First-principles data

When Cu3AgCd2I8 [C2] is calculated with r²SCANh (remark: doubtful: it includes the strain energy of another functional's geometry), the ΔH_mix relative to Ag₂CdI₄ (I-42m) and Cu₂CdI₄ (I-42m) is 1.801 meV atom⁻¹.

We ran HSE06 on Y₂ScAlO₆(010) surface [P2₁/c] (5.5 Å thick) and found that its surface energy σ is 1.38 J m⁻².

We ran vdW-DF2 on silver tetracyanoborate [P-43m] and found that its calculated widest band gap in the vicinity of the Fermi level is 4.399 eV and its calculated occupied-unoccupied gap is 4.399 eV.

When Cr₂CoB₂ [P4/mbm] is calculated with r²SCAN+rVV10 (remark: doubtful: it includes the strain energy of another functional's geometry), the enthalpy of formation is -0.33 eV per atom.

We ran HSE06 on Ta3W3Mo2 [Amm2] and found that its mean density of states in a window of roughly ±0.4 eV centred on EF is 0.516 states/eV per atom.

When Zn substituting for Mg in AlB2-type MgB2 [P6/mmm] (1 in 24) is calculated with r²SCAN+rVV10, the mean density of states in a window of roughly ±0.4 eV centred on EF is 0.203 states/eV per atom.

When Mn_{Mo} in majindeite (Mg₂Mo₃O₈) (1 out of 6) is calculated with AM05+U (remark: doubtful: a label or description may not fit the structure that was computed), the M_tot per cell is 1 μB and the maximum atom-resolved spin moment is 2.555 μB.

We ran HSE06 on C_{Sn} (site 4 of 6) in SiSn [Pmm2] (doped with 16.7% carbon) and found that its calculated occupied-unoccupied gap is 0.000 eV.

We ran HISS on the (101) surface of TaPt4 [I4/m] (13.3 Å film) and found that its mean density of states in a window of roughly ±0.2 eV centred on EF is 0.447 states/eV per atom.

When a neutral Mn interstitial in FrMnBr3 [P63/mmc] (30-atom cell) is calculated with TM (remark: not the ground state), the M_tot per cell is 33 μB and the maximum atom-resolved spin moment is 4.376 μB.

When Co_{Ni} (q = 0) in CoNi₂Ga₆ [P-3m1] (36-atom supercell, referenced to the pure elements) is calculated with PET-OMat-S (machine-learned potential), the formation energy E_f is 0.40 eV.

We ran PET-MAD-S 1.6 (machine-learned potential) on Al_{Ga} (site 3 of 3) in Ca₂Zn₃Ga₄Si [C222] (1 out of 12) and found that its substitutional energy is 0.31 eV.